| formula | space group | case | method | remark | result |
|---|---|---|---|---|---|
| the gas-phase protolysis W(OH)Br4 + H2O → W(OH)2Br3 + HBr | - | - | PBE0-D3(BJ)//ωB97X-D3(BJ) | the same calculation in ωB97M-V missed its lab check on transition metals' reaction enthalpies; strong spin-orbit coupling is left out | reaction enthalpy at 298 K -0.8 kJ/mol |
| amorphous In-Ga-Zn oxide (In:Ga:Zn = 5:1:6) | - | In atom (bonded to 5 O; 3.86 Å from the defect) at an O vacancy (charge +2; the missing O was bonded to 3 In and 1 Ga; nearest metals In at 2.4 Å, In at 2.5 Å, Ga at 2.6 Å, In at 2.8 Å and Zn at 3.4 Å) | HSE06 on r²SCAN geometries | such values missed their lab check, which had only other elements; a learned potential made the glass; the sign means little, as η is near 1 | quadrupole coupling C_Q of ¹¹⁵In -261 MHz |
| α-Al₂O₃ | R3̄c | Ge incorporated on the Al sublattice paired with Cl incorporated on the O sublattice (Ge_Al–Cl_O), charge +1, spin 1/2, about C1 symmetry, nucleus: O with 1 Ge at 1.83 Å and 3 Al at 1.85 to 2.02 Å, 1.83 Å from the atom with the most spin | r²SCAN on HSE06 geometries | this charge is never the stable one; the sign means little, as η is near 1 | quadrupole coupling eQVzz/h of ¹⁷O -2.80 MHz |
| β-Si3N4(0001) with 6.0 NH2 and 6.0 NH per nm² | - | band of the N-H stretch of weakly hydrogen-bonded NH2 bonded to Hf and Si (the higher in wavenumber of 2 such; one mode per cell) at the reacting site after the step N-H* + HfBr4 → N-HfBr3* + HBr, 1.5 nm² cell | r²SCAN+rVV10 | such values missed their lab check in r2SCAN+rVV10; the product may have lower forms; rough for a hydrogen-bonded group | anharmonic wavenumber (Morse estimate) 3357 cm-1 |
| additional O atom in a-TiB₂ | - | in one cell, at the highest saddle of the easiest endless path, with nearby atoms B 1.45, Ti 1.95, Ti 2.06, Ti 2.43 Å away | r²SCAN | a learned potential made the glass | Bader charge of O -1.46 e; rough partial volume of O 11.5 Å³; largest displacement of a host atom (one of B) 0.63 Å |
| the gas-phase abstraction Mo((CH3)3CN)2Cl2 + H → Mo((CH3)3CN)2Cl + HCl | - | - | ωB97X-D3(BJ) | - | Hirshfeld charge on the Mo in the first product 0.64 e; H-Cl distance (new bond in the second product) 1.28 Å; H-Cl Mayer bond order (new bond in the second product) 0.99 |
| MgO | - | F incorporated on the O sublattice paired with F incorporated on the O sublattice (F_O–F_O), charge +1, spin 1/2, about D2h symmetry, nucleus: F with 4 Mg at 2.03 to 2.19 Å, part of the defect, 2.4 Å from the atom with the most spin, mean of 2 alike | r²SCAN on HSE06 geometries | this charge is never the stable one | net spin on the atom (in its Voronoi cell) 0.095 electrons |
| hydrolytic splitting of the Ge–Ge bond of the Ge model cluster Ge(OH)₃-GeH₃ in water with the help of NH₃ | - | 3 extra explicit H2O, [etchant] = 1 M, associative pathway | LC-ωPBE-D3(BJ)/SMD//B3LYP-D4 | this method missed its lab check; the change with temperature is unreliable; ωB97M-V's barriers for Ge and SiGe are far above those from measured etch rates | log10 of the Eyring rate per bond in s⁻¹ (80 °C, 1 mol/L of etchant) -6.0 |
| Si(100)-(2×1) with Br-saturated dimers (1 Br on each dimer Si) | - | one impact of a neutral 50 eV Ar atom, incident at 30° from the normal, on a line that passes 1.79 Å from Br 2.1 Å above the top and 1.40 Å from Si at the top, slab at 0 K, depths below the host's highest atom, negative above it | r²SCAN molecular dynamics | one trajectory, not a mean | gain in potential energy (at 26.7 fs) 4.37 eV; gain in potential energy (at 31.2 fs) 4.11 eV; gain in potential energy (at 47.9 fs) 24.97 eV; gain in potential energy (at 192.5 fs) 30.70 eV; gain in potential energy (at 322.7 fs) 16.30 eV; gain in potential energy (at 418.1 fs) 16.68 eV |
| amorphous In-Ga oxide (In:Ga = 2:1) | - | O atom (bonded to 1 In and 2 Ga; 2.58 Å from the defect) at an O vacancy holding one H (charge +1; as H on metal; the missing O was bonded to 2 In and 2 Ga; nearest metals In at 1.9 Å, Ga at 2.0 Å, In at 2.1 Å, Ga at 2.9 Å and Ga at 3.6 Å) | r²SCAN | not checked against measurements; a learned potential made the glass; includes a lasting rearrangement of the glass; without the cell's charged background, about 0.2 eV higher per unit of positive charge; with the core hole its sign may differ | initial-state O 1s binding-energy shift (relative to its element's mean in the defect-free film) -0.07 eV; initial-state O 1s binding-energy shift (relative to the same atom without the defect) -0.23 eV |
| F on O's site in amorphous Ga-Zn oxide (Ga:Zn = 5:1) | - | at an O site originally bonded to Ga at 1.83 Å, Ga at 1.84 Å, Ga at 1.92 Å | HISS | a learned potential made the glass; not checked against measurements; one site in one model; includes a lasting rearrangement of the glass | Fermi level, counted upwards from the conduction band minimum, at which the ion takes two electrons and parts into a neutral O vacancy and a distant ion (charge +1) -1.05 eV |
| wurtzite AlN in which Mg replaces 18.8% of the cations and 6.25% of the N sites are left vacant for charge compensation | - | zero stress, one Al₃₉Mg₉N₄₅ SQS supercell, best unconstrained minimum-energy path found for switching 48 f.u. | DFT-LDA | not checked against measurements | switching barrier 70.9 meV per formula unit |
| fluorinated monoclinic ZrO2(-111), with 18.0 F per nm² | - | reaction Zr(NH3)2* + 4 F* → Zr vacancy + ZrF4(NH3)2(g) at a top Zr atom (originally bonded to 6 F; already out on the surface, 6.4 Å from its lattice site), in a rebuilt form of the surface, 1.33 nm² cell | r²SCAN+rVV10 | not checked against measurements; the last uptake includes an O atom's return to its site; the surface has many rebuilt forms, and lower ones may exist; the surface is metastable, as it has a lower form | desorption energy of the etch product 3.64 eV |
| amorphous 1:4:1 indium-gallium-zinc oxide | - | O atom (bonded to 2 In, 1 Ga and 1 Zn at 1.83 to 2.28 Å), undefected host, quenched structure no. 7 | HSE06 on r²SCAN geometries | such values missed their lab check; a learned potential made the glass | quadrupole coupling C_Q of ¹⁷O -3.40 MHz |
| HfF₄(100) with an extra HfF₄ formula unit | - | reaction Hf(NMe2)* + F* + Ga(NMe2)3(g) → Hf(NMe2)2* + GaF(NMe2)2(g) at the added Hf atom (originally bonded to 6 F), lateral cell area of 1.52 nm² | r²SCAN+rVV10 | not checked against measurements | reaction energy of the ligand's uptake 0.37 eV |
| vapor-phase conversion of RuOF₄ and GeH₄ into RuH(O)F₃ and GeH₃F by exchange of ligands | - | - | CCSD(T)//ωB97X-D3(BJ) | not checked against measurements; a species has a lower, rearranged form | reaction enthalpy at 298 K -93.6 kJ/mol |
| a-Ga-Zn-O (cation ratio Ga:Zn = 2:1) | - | O atom (of a hydroxyl; neighbours Ga at 1.86 Å (which has 3 O), Zn at 2.05 Å (4 O); H at 1.005 Å; 1.01 Å from the defect) at an O vacancy holding two H (charge +2; as one H on metal and a hydroxyl; the missing O was bonded to 2 Ga and 2 Zn; nearest metals Ga at 1.7 Å, Ga at 2.3 Å, Zn at 2.4 Å, Zn at 2.5 Å and Ga at 3.5 Å) | LAK on r²SCAN geometries | such values missed their lab check; a learned potential made the glass | quadrupole coupling C_Q of ¹⁷O 4.40 MHz; field-gradient asymmetry η 0.84 |
| interstitial Rh in amorphous ZnSnO₃ | - | charge state q = -1, lowest-energy site per supercell, averaged over supercells | r²SCAN | a learned potential made the glass; charge or spin leaves the guest in some cells | Bader charge of Rh 0.43 e; net spin moment 0.0 μB |
| α-cristobalite SiO₂(101) surface with 4.9 single silanol groups/nm² | - | reaction O-Hf(OiPr)3* → O-HfH(OiPr)2* + Me2C=O (β-hydride elimination; following O-H* + Hf(OiPr)4 → O-Hf(OiPr)3* + iPrOH; the grafted Hf is bonded to one O and one OH of the surface), periodic cell with a 1.63 nm² cross section | r²SCAN+rVV10 | not checked against measurements | reaction energy (to the separated products) 2.77 eV; reaction energy (to the adsorbed products, before desorption) 1.66 eV; desorption energy of the gaseous product 1.11 eV |
| TaSi₂ | P6₂22 | isolated 1.31 nm thick (0001) slab, 6-monolayer film, J ∥ [101̄0], 300 K | PBEsol on rescaled r²SCAN geometries | not checked against measurements | ballistic conductance per width 9.29 G₀/nm; ballistic conductance per cross-sectional area 0.551 ×10¹⁵ S/m²; ratio to the bulk's ballistic conductance per area 1.53; ratio to the bulk's conductivity (at the same constant relaxation time) 1.14 |
| CuAu-type InGaAs₂ | - | In vacancy defect paired with S incorporated on the As sublattice (v_In–S_As), atomically ordered alloy, global-minimum geometry for each charge state q | r²SCAN | not checked against measurements | relaxation volume (charge -2, Fermi level at the valence band top) -27.8 Å³; relaxation volume (charge -2, Fermi level at the conduction band bottom) -58.6 Å³; slope of the formation energy with tensile biaxial strain in the (001) plane (charge -2, Fermi level at the valence band top) 213 meV/%; slope of the formation energy with tensile strain under uniaxial stress along [100] of the tetragonal cell (charge -2, Fermi level at the valence band top, minimum over orientations) 102 meV/%; slope of the formation energy with tensile strain under uniaxial stress along [100] of the tetragonal cell (charge -2, Fermi level at the valence band top, maximum over orientations) 107 meV/% |
| 4H-SiC | - | Ti incorporated on the Si sublattice paired with F incorporated on the C sublattice (Ti_Si–F_C), most stable geometry for each charge state | r²SCAN | its two charges lie on unlike sites or axes; not checked against measurements | transition level above valence band (+1/0) 1.65 eV; pressure coefficient of the transition level's height above the valence band (+1/0) 14 meV/GPa; pressure coefficient of the transition level's depth below the conduction band (+1/0) -12 meV/GPa |
| amorphous 1:2:1 indium-gallium-zinc oxide | - | O atom (neighbours Ga at 1.87 Å (which has 5 O), Ga at 1.88 Å (3 O), In at 2.08 Å (5 O); 2.57 Å from the defect) at an O vacancy (charge 0; the missing O was bonded to 1 In and 2 Ga; nearest metals Ga at 1.6 Å, Ga at 1.6 Å, In at 2.9 Å, Ga at 3.1 Å and Zn at 3.1 Å), 1 eV smearing, energy calibration from the experimental ZnO peak position | LAK with a full core hole on r²SCAN geometries | such values missed their lab check; a learned potential made the glass | onset of the O K-edge absorption (where the cross-section reaches 0.25 Mb) 532.13 eV; centroid of the O K-edge absorption (over 528 to 548 eV) 538.51 eV; peak energy of the O K-edge absorption (1st of 3 peaks) 535.2 eV; peak energy of the O K-edge absorption (2nd of 3 peaks) 537.7 eV; peak energy of the O K-edge absorption (3rd of 3 peaks) 545.6 eV |
| interstitial H near the Si(001)/Si₂N₂O interface | - | 8.4 Å into the Si from interface 1, bonded to 2 Si at charge +1, bonded to 1 Si at charge -1 | r²SCAN | one site in one model; shallow levels aren't counted | stable charge with the Fermi level at the VBM of Si 1 e; stable charge with the Fermi level at the CBM of Si -1 e |
| the gas-phase protolysis B(CH3)2(OCH3) + CH3OH → B(CH3)(OCH3)2 + CH4 | - | - | r²SCAN-D4//ωB97X-D3(BJ) | the same calculation in ωB97M-V missed its lab check on activation energies | activation enthalpy at 298 K (from separated reactants, singlet path) 99.3 kJ/mol |
| Ge(100)-(2×1), with one OH and one H on each dimer, and every OH on the same side of the row | - | surface Ge atom (bonded to 3 Ge, and to Cl of the adsorbate; 1.7 Å below the adsorbate-free surface's top heavy atom) beside reacted ZrCl4 (split into Cl3HOZr (with OH from the slab, on O) and Cl (on Ge)), coverage 0.78 per nm² | r²SCAN ΔSCF on r²SCAN+rVV10 geometries | its lab check passed, but had no case like this; a 3p hole stands in for the 3d one; other products may be lower | core-level Ge 3d5/2 binding energy (from the vacuum level of the adsorbate-free surface, calibrated to one measured line) 34.48 eV; core-level Ge 3d5/2 binding-energy shift (relative to the substrate's own line) 0.63 eV; initial-state part of the Ge 3d5/2 shift (relative to the substrate's own line) 0.46 eV; final-state (screening) part of the Ge 3d5/2 shift (relative to the substrate's own line) 0.17 eV |
| In-vacancy defect close to the Al₂O₃-on-In₀.₅Ga₀.₅As(001) interface (In₀.₅Ga₀.₅As termination: As) | - | 5.4 Å into In₀.₅Ga₀.₅As from interface 2, lower As-terminated (001) In₀.₅Ga₀.₅As against Al₂O₃, site bonded to 4 As | HSE | one site in one model | net spin moment (charge state -2) 1 μB; shortest distance across the vacancy, As-As (charge state -2) 3.55 Å; largest Hirshfeld spin of one atom, on As (charge state -2) 0.52 μB |
| P42/nmc-phase HfO₂ with 3.12% Ca cation substitution, charge-compensated by vacancies on 1.56% of O sites, plus uncompensated vacancies on another 3.12% of O sites | - | fully relaxed, single Hf₃₁CaO₆₁ SQS | r²SCAN+rVV10 | not checked against measurements; the tetragonal cell is distorted, and is tetragonal only on average | shortest edge of the pseudocubic cell 5.056 Å; middle edge of the pseudocubic cell 5.065 Å; longest edge of the pseudocubic cell 5.158 Å |
| decomposition of chemisorbed or physisorbed SiFN(CH₃)₂ to surface-bound SiN(CH₃)₂ and F on Si/Ti-terminated Ti₅Si₃(0001) | - | - | rev-vdW-DF2 | this method missed its lab check; the program warned about an electronic state; the barrier may be too low, as DFT didn't follow the whole path | activation barrier from the adsorbed reactant 0.30 eV |
| nitrogen vacancy near the interface of (0001)-oriented GaN with Al₂SiO₅ | - | depth 0.8 Å in GaN, interface 2 = N-polar (0001̄) GaN meeting Al₂SiO₅, 3 Ga + 1 Si nearest neighbours | TASK | one site in one model; one charge is only metastable; the same calculation in HSE06 missed its lab check | transition level above valence band of GaN (-1/-2) 3.87 eV |
| SiH₂Cl₂* → SiH₂Cl* + Cl* elementary reaction on Si-terminated IrSi ((011) facet, axes b < a < c) with an Si precoverage of 7.6 per nm² | - | simulation cell of 1.57 nm² in the surface plane | RPBE//rev-vdW-DF2 | not checked against measurements; the surface itself rearranges | reaction energy (each species adsorbed separately) -0.94 eV |
| the product complex of the gas-phase reaction Ru(dmpd)2 + SiH(NH2)3 → RuH(dmpd) + Si(NH2)3(CH(C(CH2)(CH3))2) | - | singlet; second reactant: a molecular model of a hydride on nitride; surface modeled: silicon nitride; dmpd: 2,4-dimethylpentadienyl | PBE0-D3(BJ)//ωB97X-D3(BJ) | not checked against measurements | enthalpy at 298 K relative to the separated reactants -6.2 kJ/mol |